Simulation summary

Crystal	System	Functional	Remark	Result
C segregant at the coincidence interface between Rh(111) and β-Si₃N₄(0001)	Γ = 1/1.56 atoms/nm², 25:3 interface supercell, twisted by 30°, Si₃N₄ lattice strained 2% and 2%	RPBE	the same calculation in r2SCAN missed its lab check; an idealized interface, with no sites tried inside the Si3N4	Rice-Wang change in the work of separation per solute atom (negative if embrittling) (solute on the Rh fracture surface) 0.19 eV
amorphous Al₂O₃ with 7.2 OH/nm²	reaction O-[C3H9Si]* + WCl5 → O-WCl4* + [C3H9Si]Cl at a full inhibitor layer of (dimethylamino)trimethylsilane (bound by SiMe3(NMe2) + H* → SiC3H9* + C2H7N; 2.7 per nm²), 1.11 nm² surface unit cell, gas-phase pressure of 10 Pa	transition-state theory on r²SCAN+rVV10	not checked against measurements; one patch of a glass that a learned potential made; the slab has a lower form; with estimated vibrations	log10 of the prefactor of the reaction from the adsorbed state in s⁻¹ (400 °C) 11.1; log10 of the rate constant of the reaction from the adsorbed state in s⁻¹ (400 °C) 1.6
gaseous Co(SiCl3)(CO)2⁻	doublet, anion of: dicarbonyl(trichlorosilyl)cobalt	ωB97X-D3(BJ)	-	zero-point energy 0.582 eV
isolated P⁰–Hf⁰ atom pair	lowest state found, repulsive part of V(R), classical collision of moving P with stationary Hf, lab-frame projectile energy	scalar-relativistic r²SCAN	not checked against measurements	nuclear stopping cross section (at 117 eV) 117 eV Å²; nuclear stopping cross section (at 352 eV) 217 eV Å²; nuclear stopping cross section (at 1174 eV) 376 eV Å²; nuclear stopping cross section (at 3521 eV) 577 eV Å²